First-principles data

[HSE06] β-Si3N4, Si_N center, charge 0, spin 1/2, on the N site with 3 Si at a mean 1.73 Å, about C3h symmetry, nucleus: N with 3 Si at 1.76 Å, 2.83 Å from the atom with the most spin, mean of 2 alike (remark: this charge is never the stable one): smallest-magnitude principal value of the ¹⁴N hyperfine tensor = 17.6 MHz, ¹⁴N principal hyperfine coupling constant (middle by magnitude) = 17.6 MHz, largest-magnitude principal value of the ¹⁴N hyperfine tensor = 31.2 MHz, core polarisation term of the ¹⁴N isotropic HFCC = -4.24 MHz